First-principles data

According to r²SCAN with HSE06 band edges, Zr(La) in Ca2LaNbO6 (No. 146) (remark: further charges may be stable) has a zero-phonon energy for hole capture at a centre of charge 0 of 4.32 eV, a reorganisation energy λ for hole capture by a centre of charge 0 of 0.97 eV, a ⟨ħω⟩ (h⁺ capture, initial q = 0) of 76 meV, a lower limit of the Huang-Rhys parameter for hole capture at q = 0 of 12.8, a classical barrier height Eb for nonradiative h⁺ capture at q = 0 of 2.88 eV and an emission maximum assuming radiative hole capture by a center of charge 0 of 3.35 eV. According to HSE06, Al on Ge's site in BeZnGe2As4 (I-4) (site 2b at 0 0 0.5) has a charge-state transition level (0/1−) referenced to the VBM of 0.03 eV and a charge-state transition level (0/1−) under the CBM of 1.28 eV. At the r²SCAN level, the (001) GePr5Si2 surface (No. 140) (outermost layer Ge, subsurface 2 Pr and, on the other side, outermost layer 2 Pr, subsurface PrSi2) shows a mean surface energy γ of 0.87 J/m² and an isotropic part of the mean tensile surface stress of 0.2 N/m. At the r²SCAN+rVV10 level, the (111) surface of C9H7BrCuN3O2 (P-1) (ending in CNH2Br over CuC4N2H) shows a theoretical band gap at the surface of 1.18 eV. At the r²SCAN level, Pd diffusing interstitially in bixbyite O3Sc2 (doubly positive, unpaired electrons: 2) (remark: If the spin changes on the way, to 0 unpaired electrons, the barrier in r2SCAN could be as low as 1.37 eV; If the spin changes on the way, to 0 unpaired electrons, the barrier in HSE06 could be as low as 1.28 eV) shows a 3D migration barrier of 1.98 eV. According to r²SCAN+rVV10 with HSE06 band edges, Pb on Tl's site in Tl2SiS3 (P-1) (site 2i at 0.31 0.26 0.61) has a number of unpaired electrons in the +1 charge state of 0.00, a number of unpaired electrons in the 0 charge state of 1 and a number of unpaired electrons in the -1 charge state of 0.00. According to HSE06, a vacancy of Si next to interstitial O in beta-Si3N4 (P63/m) (remark: v_Si–O_i(-2) can rearrange into a lower defect; v_Si–O_i can rearrange into a lower defect) has a magnetic moment (q = -2) of 0 Bohr magnetons. According to DD-RSH-CAM, interstitial Pt in MgO (Fm-3m) (remark: further charges may be stable) has a full width at half maximum of the emission band at 300 K for electron capture at charge +1 of 0.84 eV.